Simulation summary

## α-cristobalite SiO2(101) with a single-silanol density of 4.9 nm⁻², band of the rock of CH3 bonded to N (mixed with the antisymmetric deformation of CH3 bonded to N; the highest in wavenumber of 3 such; one mode per cell) at the reacting site before the step O-Hf(C5H5)(NMe2)(OH)* + H2O → O-Hf(C5H5)(OH)2* + HNMe2 (earlier: HfCp(NMe2)3 binds at O-H and loses NMe2 as HNMe2, then H2O replaces the grafted group's NMe2 with OH, releasing HNMe2), 1.6 nm² cell
rev-vdW-DF2 results
remark: such values missed their lab check in r2SCAN+rVV10
harmonic wavenumber: 1234 cm-1

## H-terminated Si(111) (apart from the reaction site), band of the Si-Si stretch of SiH bonded to two Cl and Si (mixed with the symmetric Si-Cl stretch of Cl bonded to Si; motion of the slab's own bonds; one mode per cell) at the reacting site after the step SiH2Cl2(g) → SiHCl2* + H* (at two neighbouring top atoms (bare Si and bare Si)), 1.2 nm² cell
r2SCAN+rVV10 results
remark: the product may have lower forms; less sure, as it couples to atoms that were held
harmonic wavenumber: 432 cm-1
harmonic wavenumber with D in place of H: 426 cm-1

## β-Si3N4(0001) with 6.0 NH2 and 6.0 NH per nm², band of the C-H stretch of CH2 bonded to C and N (the higher in wavenumber of 2 such; one mode per cell) at the reacting site before the step N-Hf(NH2)(NEtMe)2* + NH3 → N-Hf(NH2)2(NEtMe)* + HNEtMe (earlier: Hf(NEtMe)4 binds at N-H and loses NEtMe as HNEtMe, then NH3 replaces the grafted group's NEtMe with NH2, releasing HNEtMe), 1.5 nm² cell
DFT-PBEsol results
remark: such values missed their lab check in r2SCAN+rVV10
harmonic wavenumber: 2958 cm-1